First-principles data

Q: What does rev-vdW-DF2 give for the splitting of surface-bound Ta(CH3O)(NH3) into surface-bound Ta(NH3) and CH3O on the nitrogen-terminated (10-11) face of the epsilon phase of TaN?
A: The breaking Ta-O bond distance at the TS is 3.35 Å, the ν_imag of the transition state (magnitude, slab frozen) is 77 cm⁻¹, the Bader charge on the adsorbate in the transition state (net) is 0.44 e and the ZPE correction to E_a,fwd is -0.04 eV.